Task: estimate the WC result for Ni₂In in Pnma, orthorhombic (uniaxial strain ε = +1.5% along [001]).
Answer: density of states within about 0.4 eV of the Fermi energy 0.804 states/eV per atom

Task: estimate the MACE-MPA-0 (machine-learned potential) result for V₃Mn₄Ga in Pmmm, orthorhombic.
Answer: V/N 12 Å3/atom

Task: estimate the PET-MAD-S 1.6 (machine-learned potential) result for Zn₃Se₂Te in I4̄m2, tetragonal.
Answer: Hill shear modulus 28.22 GPa, VRH Young's modulus 72.32 GPa, c11 99.06 GPa, c12 23.35 GPa, c13 43.17 GPa and c33 78.76 GPa

Task: estimate the PBEsol result for Rh6Cu3AlIn2 in C2/m.
Answer: mean bond length between the Rh site and its 12 nearest neighbours 2.742 Å

Q: What does HISS give for HfFe₂ in Fd3̄m, cubic (in the HfMo₂ lattice)?
A: The density of states within about 0.2 eV of the Fermi energy is 0.471 states/eV per atom, the spin polarization P close to the Fermi level is 40.34 % and the highest spin magnetic moment among all atomic sites is 3.219 Bohr magnetons.

Task: estimate the LDA result for Sr2CaBN3 in P4/mmm.
Answer: theoretical energy band gap 0.8 eV

Task: estimate the PBEsol result for triclinic CuWO₄.
Answer: net spin moment 0.2 Bohr magnetons per atom

Q: What does vdW-DF-cx give for Au₂Mg₃ in R3̄m, rhombohedral?
A: The density of states within about 0.2 eV of the Fermi energy is 0.365 states/eV per atom.